DFT results

formula & space group & system & functional & remark & result \\
\hline
Mn₂AlB₂ MAB phase & - & no spin & LDA & - & mean density of states in a window of roughly ±0.4 eV centred on EF 0.649 states/eV per atom \\
tetragonal RhCo₃Ni₄Al₈ & P4/mmm, no. 123 & +2.4% uniaxial strain along [001], other dimensions held & PBEsol & - & mean density of states in a window of roughly ±0.4 eV centred on EF 0.507 states/eV per atom \\
Rh5B4 & P63/mmc & -0.5% uniaxial strain along [11-20] & r²SCAN & doubtful & mean density of states in a window of roughly ±0.4 eV centred on EF 0.314 states/eV per atom \\
hexagonal Hf₃Nb₂Al₃ & P6₃/mcm, no. 193 & on the lattice of Ti3Nb2Al3 & PBE & - & mean density of states in a window of roughly ±0.4 eV centred on EF 0.671 states/eV per atom \\
monoclinic TiNbAs₂Cl₂ & P2/m, no. 10 & - & PBEsol & - & mean density of states in a window of roughly ±0.4 eV centred on EF 0.507 states/eV per atom \\
trigonal ZrV₅CN₅ & P3m1, no. 156 & - & PBEsol & - & mean density of states in a window of roughly ±0.4 eV centred on EF 0.458 states/eV per atom \\
trigonal Sn₅Si₃ & P3m1, no. 156 & - & PBE & - & mean density of states in a window of roughly ±0.4 eV centred on EF 0.130 states/eV per atom \\
W2MoS9 & Cmmm & at 1 GPa & GFN1-xTB (tight binding) & - & mean density of states in a window of roughly ±0.4 eV centred on EF 0.501 states/eV per atom \\
V2WMoS8 & P-6m2 & - & rev-vdW-DF2 & - & mean density of states in a window of roughly ±0.4 eV centred on EF 0.321 states/eV per atom; degree of spin polarisation around EF -15.83 %; maximum site-projected spin moment 0.650 μ_B \\
monoclinic TiRuNi₂Si₈ & P2/m, no. 10 & at 4 GPa & revTPSS & - & mean density of states in a window of roughly ±0.4 eV centred on EF 0.296 states/eV per atom \\
monoclinic TiNb₂N₃ & C2/m, no. 12 & -1.2% biaxial strain in the (001) plane & PBE & - & mean density of states in a window of roughly ±0.4 eV centred on EF 0.434 states/eV per atom; strain energy 4.363 meV per atom; mean biaxial stress (tension positive) -5.536 GPa \\
rhombohedral Sb & R-3m & - & LDA & doubtful & mean density of states in a window of roughly ±0.4 eV centred on EF 0.163 states/eV per atom \\
monoclinic Nb₃W₃C₂N₄ & Cm, no. 8 & +2.25% biaxial strain in the (001) plane, other dimensions held & r²SCAN & - & mean density of states in a window of roughly ±0.4 eV centred on EF 0.160 states/eV per atom; mean biaxial stress (tension positive) 17.32 GPa \\
orthorhombic Cd₇SnS₄Se₄ & Cmmm, no. 65 & - & r²SCAN & - & mean density of states in a window of roughly ±0.4 eV centred on EF 0.094 states/eV per atom \\
PtPdSi2 & Cc & +2% biaxial strain in the (010) plane & PBE & - & mean density of states in a window of roughly ±0.4 eV centred on EF 0.257 states/eV per atom; strain energy 8.467 meV per atom; mean biaxial stress (tension positive) 4.386 GPa \\
tetragonal Fe₂PtNi₉ & P4/mmm, no. 123 & - & PBE & - & mean density of states in a window of roughly ±0.4 eV centred on EF 1.054 states/eV per atom; degree of spin polarisation around EF -51.72 %; maximum site-projected spin moment 2.817 μ_B \\
monoclinic NbW₃S₄Se₄ & Pm, no. 6 & - & LDA & doubtful & mean density of states in a window of roughly ±0.4 eV centred on EF 0.239 states/eV per atom \\
rhombohedral Ti₃NO₃ & R3̄m, no. 166 & - & PBEsol & - & mean density of states in a window of roughly ±0.4 eV centred on EF 0.545 states/eV per atom \\
trigonal Sn₇Si₅ & P3m1, no. 156 & at 0.5 GPa & r²SCAN & - & mean density of states in a window of roughly ±0.4 eV centred on EF 0.157 states/eV per atom \\
ZrOs2 & P63/mmc & -2.4% biaxial strain in the (0001) plane & r²SCAN & - & mean density of states in a window of roughly ±0.4 eV centred on EF 0.775 states/eV per atom; strain energy 31.08 meV per atom; mean biaxial stress (tension positive) -12.74 GPa \\
orthorhombic Ag₁₁CuSn₄ & Fmm2, no. 42 & - & PBE & - & mean density of states in a window of roughly ±0.4 eV centred on EF 0.261 states/eV per atom \\
rhombohedral RuCoNi₂Si₈ & R3m, no. 160 & +2.25% shear strain between [1-100] and [0001] & PBEsol & - & mean density of states in a window of roughly ±0.4 eV centred on EF 0.277 states/eV per atom; strain energy 1.186 meV per atom; shear component of the stress tensor 1.298 GPa \\
Ta2CrC3 & C2/m & - & PBEsol & - & mean density of states in a window of roughly ±0.4 eV centred on EF 0.381 states/eV per atom; degree of spin polarisation around EF 7.03 %; maximum site-projected spin moment 1.649 μ_B \\
trigonal Sn₄S₄Se₃Te & P3m1, no. 156 & +1% uniaxial strain along [11-20] & LDA & - & mean density of states in a window of roughly ±0.4 eV centred on EF 0.171 states/eV per atom \\